Formula  Space group  Functional  Atomic volume [Å^3/atom]
tetragonal In5P4Sb  I-4m2  PET-OMAD-S (machine-learned potential)  27.1
rhombohedral rubidium hexafluoridobromate(V)  R-3m  GGA-PBEsol  16.6